r2SCAN molecular dynamics predicts that the recoil ejection of GeCl from the surface of Si0.5Ge0.5 (100) (2×1) dimer-reconstructed surface, one H per dimer atom, partly Cl-substituted (4.9 Cl/nm² in place of H) (kick along the outward surface normal applied to GeCl as a unit, 2 Ge-Ge and 1 Ge-Si surface bonds, Ge 2.06 Å beneath the topmost atom, 1.22 nm² supercell, T = 0 K) (remark: not checked against measurements; the threshold for a recoil of one of its atoms alone could be quite different) has a threshold recoil energy of 6.83 eV and a ratio of the threshold recoil energy to the frozen-atom removal energy of 1.34.